Calculated properties

F–H bond scission in adsorbed HF on Ru(0001) with a F precoverage of 9.8 × 10^14 cm⁻², 1.02 nm² of surface per periodic cell by harmonic transition-state theory on optB88-vdW//rev-vdW-DF2 (remark: the same calculation in rev-vdW-DF2 missed its lab check on clean surfaces' barriers; an adsorbed state may be short-lived; the barrier may be too high, as the path starts above the reactants' lowest state; the layer rearranges into a higher form than its reference, and a lower one may exist) -> log10 of the forward rate constant in s⁻¹ (200 °C) -2.6, log10 of the forward rate constant in s⁻¹ (300 °C) 0.2, log10 of the forward rate constant in s⁻¹ (400 °C) 2.2
pristine rutile TiO2(110), etch step Br2(g) → Br (on 1 O) + Br (on 1 Ti) (Br2 breaking its Br-Br bond), simulation cell with a 1.15 nm² cross-section parallel to the surface by transition-state theory on r2SCAN+rVV10 (remark: not checked against measurements; sensitive to the slab's thickness) -> log10 of the rate of crossing the barrier in s⁻¹ (from the gas at 1 Torr, per free site, 250 °C) -1.1, log10 of the rate of crossing the barrier in s⁻¹ (from the gas at 1 Torr, per free site, 600 °C) 0.1, log10 of the rate constant of crossing the barrier in s⁻¹ (from the adsorbed state, 25 °C) -3.5, log10 of the rate constant of crossing the barrier in s⁻¹ (from the adsorbed state, 250 °C) 3.2, log10 of the rate constant of crossing the barrier in s⁻¹ (from the adsorbed state, 600 °C) 6.7
t-Hf0.5Zr0.5O2:Gd (P42/nmc) with 6.25% Gd on the cation sublattice and 1.56% charge-compensating V_O on the O sublattice, epitaxial constraint: polar phase (111), biaxial strain +2%, orientation of lowest energy for this phase, 1 SQS, Hf15Zr15Gd2O63 by r2SCAN+rVV10 (remark: the tetragonal cell is distorted, and is tetragonal only on average) -> density 8.109 g/cm³, effective polar phonon frequency 237 cm-1
electron-impact fragmentation of AgCl(C2H4) gas into the cation Ag(C2H4)⁺ and the atomic anion Cl⁻ by r2SCAN-D4//ωB97X-D3(BJ) (remark: not checked against measurements) -> thermochemical threshold energy at 0 K 6.94 eV